Calculated properties

When Sr₂Ca₂Zn₂Bi₃As (space group Cm, monoclinic) is calculated with r2SCAN+D3(BJ)-ATM, the formation enthalpy is -0.93 eV per atom. We ran HSE06 on K₂Li₂PtO₄ (space group C2/m, monoclinic) (under uniaxial strain of +1% in the [001] direction) and found that its volume per atom is 12.1 Å³/atom.